Computed values

crystal	space group	case	functional	remark	isotropic part of the ⁴⁷Ti hyperfine tensor [MHz]
rutile titanium(IV) oxide	#136	tantalum incorporated on the titanium sublattice, charge 0, spin 1/2, about C2v symmetry, nucleus: Ti with 6 O at 1.86 to 2.03 Å, 2.86 Å from the atom with the most spin, the higher in isotropic coupling's size of 2 such	PBEsol on HSE06 geometries	hardly checked against measurements for such a metal; the defect's images may have set the spin's place; much of the isotropic part may be the PAW potential's error; the orbital term is left out, and may be large	3.57